{"compound": "copper cadmium gallium sulfide CuCd₂GaS₄", "space_group": "Cm", "method": "DFT (PBEsol)", "calculated gap between the highest occupied and lowest unoccupied levels [eV]": 0.024}
{"compound": "ordered Sc₀.₅In₀.₅N", "space_group": "R3m", "system": "oxygen on the nitrogen site (O(N)) (site 2 of 8), 1 out of 24", "method": "HSE06 hybrid DFT", "calculated gap between the highest occupied and lowest unoccupied levels [eV]": 0.000}
{"compound": "lithium manganese oxide Li₃MnO₄", "space_group": "Pmn2₁", "method": "SOGGA", "calculated gap between the highest occupied and lowest unoccupied levels [eV]": 1.135}
{"compound": "magnesium molybdenum nitride Mg₃MoN₃", "space_group": "Cmcm", "method": "DFT-LDA", "calculated gap between the highest occupied and lowest unoccupied levels [eV]": 0.000}
{"compound": "Ga₃NP₂", "space_group": "R3", "system": "arsenic on the phosphorus site (As(P)) (site 2 of 2), 1 out of 8", "method": "DFT (PBEsol)", "calculated gap between the highest occupied and lowest unoccupied levels [eV]": 0.000}
{"compound": "tantalum niobium vanadium nitride Ta₃Nb₂V₂N₇", "space_group": "P3m1", "method": "optB86b-vdW+U", "calculated gap between the highest occupied and lowest unoccupied levels [eV]": 0.000}
{"compound": "KH₃Cu₂Se₂O₁₀", "space_group": "C2/m", "system": "neutral hydrogen monovacancy (V(H)) (2-fold site), 36-atom supercell", "method": "PBEsol0", "calculated gap between the highest occupied and lowest unoccupied levels [eV]": 0.000, "highest spin magnetic moment among all atomic sites [μ_B]": 0.664}
{"compound": "alpha-HgS", "system": "silicon on the mercury site (Si(Hg)), 1 out of 12", "method": "LAK", "calculated gap between the highest occupied and lowest unoccupied levels [eV]": 0.437}
{"compound": "yttrium antimonide YSb₁₅", "space_group": "R3m", "method": "HSE06 hybrid DFT", "calculated gap between the highest occupied and lowest unoccupied levels [eV]": 0.071}
{"compound": "Zn3N2", "space_group": "Ia-3", "method": "MS-B86bl", "calculated gap between the highest occupied and lowest unoccupied levels [eV]": 0.000}
{"compound": "In₇As₆Sb", "space_group": "P1", "system": "neutral indium monovacancy (V(In)) (site 6 of 7), 28-atom supercell", "method": "DFT (PBEsol)", "calculated gap between the highest occupied and lowest unoccupied levels [eV]": 0.000}
{"compound": "Hg4SSe2Te", "space_group": "Pmm2", "method": "r²SCAN+D4", "calculated gap between the highest occupied and lowest unoccupied levels [eV]": 0.000}
{"compound": "Ca₃GeN₃", "space_group": "R3̄", "method": "HSE06 hybrid DFT", "calculated gap between the highest occupied and lowest unoccupied levels [eV]": 1.251}
{"compound": "silver chromium titanium sulfide AgCrTiS₄", "space_group": "I2₁2₁2₁", "system": "neutral silver monovacancy (V(Ag)), 28-atom supercell", "method": "DFT (PBEsol)", "remark": "doubtful: the moment doesn't fit the electron count, so bands are partly filled on this k-mesh", "calculated gap between the highest occupied and lowest unoccupied levels [eV]": 0.000}
{"compound": "platinum sulfide PtS", "space_group": "P4₂/m", "system": "bismuth on the platinum site (Bi(Pt)) (site 1 of 3), doped with 12.5% bismuth", "method": "DFT-LDA", "calculated gap between the highest occupied and lowest unoccupied levels [eV]": 0.000}
{"compound": "gallium aluminum antimonide Ga₅Al₂Sb₇", "space_group": "Cm", "method": "DFT-LDA", "calculated gap between the highest occupied and lowest unoccupied levels [eV]": 0.096}
{"compound": "Cd3SSe2", "space_group": "P63mc", "system": "neutral Cd interstitial, 48-atom cell", "method": "HSE06 hybrid DFT", "calculated gap between the highest occupied and lowest unoccupied levels [eV]": 0.000, "net magnetic moment of the simulation cell (spin only) [μ_B]": 0.000, "highest spin magnetic moment among all atomic sites [μ_B]": 0.000}
{"compound": "In₅GaP₅As", "space_group": "P3m1", "system": "carbon on the phosphorus site (C(P)) (site 4 of 5), 1 out of 20", "method": "HSE06 hybrid DFT", "calculated gap between the highest occupied and lowest unoccupied levels [eV]": 0.000}
{"compound": "Ag2CdGeS4", "space_group": "Pmn21", "system": "Cl substituting for S (site 1 of 3), 1 in 16", "method": "HSE06 hybrid DFT", "calculated gap between the highest occupied and lowest unoccupied levels [eV]": 0.000}
{"compound": "AsP3", "space_group": "Cm", "method": "HSE06+D3(BJ)", "calculated gap between the highest occupied and lowest unoccupied levels [eV]": 0.000}
{"compound": "chalcopyrite CuBSe₂", "space_group": "I4̄2d", "system": "palladium on the copper site (Pd(Cu)), doped with 25% palladium", "method": "HSE06 hybrid DFT", "calculated gap between the highest occupied and lowest unoccupied levels [eV]": 0.817, "net magnetic moment of the simulation cell (spin only) [μ_B]": 1, "highest spin magnetic moment among all atomic sites [μ_B]": 0.541}
{"compound": "titanium aluminum nitride Ti₄AlN₃", "space_group": "P6₃/mmc", "system": "manganese on the titanium site (Mn(Ti)) (3-fold site), doped with 4.17% manganese", "method": "DFT (PBEsol)", "remark": "doubtful: the moment doesn't fit the electron count, so bands are partly filled on this k-mesh", "calculated gap between the highest occupied and lowest unoccupied levels [eV]": 0.000}
{"compound": "lithium strontium chromium fluoride LiSrCrF₆", "space_group": "P312", "system": "neutral hydrogen interstitial defect (Hᵢ), 27-atom supercell", "method": "HSE06 hybrid DFT", "calculated gap between the highest occupied and lowest unoccupied levels [eV]": 3.065, "net magnetic moment of the simulation cell (spin only) [μ_B]": 10, "highest spin magnetic moment among all atomic sites [μ_B]": 3.695}
{"compound": "magnesium vanadium oxide MgVO₃", "space_group": "Cmcm", "method": "HISS", "calculated gap between the highest occupied and lowest unoccupied levels [eV]": 5.478, "highest spin magnetic moment among all atomic sites [μ_B]": 0.782}